First-principles data

- rhombohedral Mo3 Re2 W3 Zr4 (0001) (space group R3̄m): r2SCAN E_surf 3.01 J m-2
- cubic Ge53 Te1 (311) (space group F4̄3m): r2SCAN E_surf 1.04 J m-2
- monoclinic Ag1 Au1 Ge1 Ra1 S4 (space group C2): HSE06 theoretical bandgap energy 1.78 eV
- orthorhombic Ho1 Sc7 Se2 (space group Pma2): r2SCAN (remark: 4f moments left out; the magnetic order is undecided) maximum local magnetic moment 0.47 Bohr magnetons, saturation magnetization 0.00 T, Fermi-level spin polarization magnitude 0.00 %, E(lowest non-FM order) − E(FM) -1 meV per magnetic atom
- orthorhombic ZrO₂ (zirconia) (space group Pbcn), (010) facet: r2SCAN E_surf 1.32 J m-2; vs observed: ZrO2 (monoclinic, P21/c): mean surface energy 1.9 J/m² (surface enthalpy, derived from experimental data)
- orthorhombic Pd1 Rh7 Te1 Zn6 (space group Pmm2): r2SCAN theoretical bandgap energy 0.00 eV
- trigonal Al2 Ge2 Y1 (space group P3̄m1): r2SCAN magnetic moment per atom 0.00 μ_B/atom
- Ca3Co2Ge3O12 (space group Ia-3d): r2SCAN+U magnetic moment per atom 0.00 μ_B/atom
- hexagonal Cs1 Nb3 O6 (space group P6̄2m): r2SCAN+rVV10 formation energy from the elements -2.63 eV/atom
- trigonal In1 O6 Sb1 Ti1 (space group P312): r2SCAN atomic volume 11.7 Å³ per atom
- tetragonal Ba1 Cu11 (space group I4₁/amd): r2SCAN theoretical bandgap energy 0.00 eV
- NaCuHfSe3 (space group Pnma): r2SCAN formation energy from the elements -1.23 eV/atom
- orthorhombic Cd2 Hg1 Se1 Te2 (space group Cmc2₁): r2SCAN+rVV10 crystal density 6.45 g/cm³, E_compound − E_competing phases 35 meV atom⁻¹, E_coh per atom 2.27 eV/atom
- tetragonal Al1 Ca2 Cu1 O3 S1 (space group P4/nmm): an optimally tuned hybrid (PBE-based) tuned fraction of short-range exact exchange 25.8 %, Wannier spread Ω of the orbital used for tuning 2.08 Å²
- triclinic B4 Ca2 Ga1 O12 Sb1 (space group P1̄): r2SCAN theoretical bandgap energy 4.20 eV
- monoclinic Mg7 Nb18 O36 (space group Pm): PBEsol bulk modulus 133 GPa
- orthorhombic B3 Mo2 W1 (space group Cmcm), dilute Cu impurity: r2SCAN dissolution energy of copper 0.92 eV, solution enthalpy ΔH_sol of Cu at the solid solubility limit 0.92 eV, Cu impurity relaxation volume Ω_rel -2.0 Å³, change in heat of solution ΔH_sol on going from the elemental reference to saturation 0.00 eV
- Pd6AsS (space group Pmc21): HSE06 magnetic moment per atom 0.00 μ_B/atom
- orthorhombic B2 C4 Mn23 (space group Imm2): r2SCAN theoretical bandgap energy 0.00 eV
- ZnAl2O4 spinel (space group Fd-3m): G0W0 from r2SCAN, before the exciton theoretical G₀W₀ quasiparticle gap (excitonic effects neglected) 7.19 eV
- cubic CaB₆ (calcium hexaboride) (space group Pm3̄m): r2SCAN formation energy from the elements -0.48 eV/atom; vs observed: formation enthalpy -28.6 kcal/mol (298 K)
- monoclinic Be3 Cd8 O11 (space group Cc): r2SCAN atomic volume 12.8 Å³ per atom
- hexagonal Au1 Cu1 Sr1 (space group P6₃/mmc): r2SCAN magnetic moment per atom 0.00 μ_B/atom
- orthorhombic Ga1 Pa1 Pt2 (space group Pnma), spin-paired calculation: r2SCAN formation energy from the elements -0.94 eV/atom
- D019 Mn₃Ga: r2SCAN maximum local magnetic moment 3.76 Bohr magnetons, saturation magnetization 0.77 T, Fermi-level spin polarization magnitude 5 %, E(lowest non-FM order) − E(FM) -94 meV per magnetic atom; vs observed: ordered moment 2.4 μB (D0_19, for Mn); Mn3Ga (D0_19, P63/mmc): saturation magnetisation 0.0591 T (300 K, sputtered film on Ru (0001))
- ZrPtSn (space group F-43m), (111) surface, against: TiO2: r2SCAN+rVV10 (remark: from the mean of two faces 1.1 eV apart) VBM depth below vacuum (semi-local functional) 4.17 eV, semilocal EA 3.05 eV
- rhombohedral La1 O6 Ta2 (space group R32), neutral O-site vacancy (VO): r2SCAN change in total supercell magnetisation on introducing a vacancy 0.00 Bohr magnetons
- cristobalite-type boron arsenate: r2SCAN+rVV10 formation energy from the elements -1.87 eV/atom
- monoclinic As2 Ga3 In3 Se6 (space group Pm): r2SCAN+rVV10 crystal density 5.23 g/cm³, E_compound − E_competing phases 27 meV atom⁻¹, E_coh per atom 3.40 eV/atom
- monoclinic Cr1 Gd1 Sc22 Se24 Te12 (101̄) (space group Pm): r2SCAN+rVV10 E_surf 0.59 J m-2
- orthorhombic Li2 Se2 Zn1 (010) (space group Pmm2): r2SCAN+rVV10 E_surf 0.51 J m-2
- Hf2SbAs (space group P63/mmc): r2SCAN shear modulus 65 GPa, elastic modulus 165 GPa